{"formula": "potassium arsenide K2As", "sg": "R-3m", "xc": "HSE", "magnetic moment [μB/atom]": 0.00}
{"formula": "cobalt beryllium phosphide CoBeP", "sg": "F-43m", "xc": "r²SCAN", "remark": "the magnetic order is undecided", "magnetic moment [μB/atom]": 0.00}
{"formula": "potassium chromium sulfide KCr3S5", "sg": "P21/m", "xc": "GGA-PBE", "magnetic moment [μB/atom]": 0.00}
{"formula": "lithium titanium nitride LiTiN2", "sg": "I-42d", "xc": "r²SCAN", "magnetic moment [μB/atom]": 0.25}